DFT results

| compound | symmetry | method | lowest optical phonon frequency at Γ (imaginary shown as negative) [cm-1] |
|---|---|---|---|
| CsInBiH | P3m1 | DFT (PBEsol) | 52.83 |